Simulation summary

At the ωB97X-D3(BJ) level, the complex of WH3Br2 with AlH2Br formed when WH2Br3 and AlH3 exchange ligands in the gas phase (2S+1 = 2) shows a r(W–Br) of the scissile bond of 2.76 Å, a bond order (Mayer) of the W–Br bond broken on going from reactants to products of 0.38, a r(Al–H) of the scissile bond of 3.42 Å, a bond order (Mayer) of the Al–H bond broken on going from reactants to products of 0.00, a W-H internuclear distance for the bond formed in going from reactants to products of 1.68 Å and a W-H MBO (bond formed on reaction) of 0.90. At the ωB97X-D3(BJ) level, the gas-phase protolysis WCl6 + HBr → WBrCl5 + HCl shows a length of the new tungsten–bromine bond in the first reaction product of 2.43 Å, a MBO of the newly formed W–Br bond in product 1 of 1.16, a W Hirshfeld charge (first product) of 0.55 e, a new H–Cl bond length in the second product of 1.28 Å and a Mayer bond order of the second product's new hydrogen–chlorine bond of 0.99.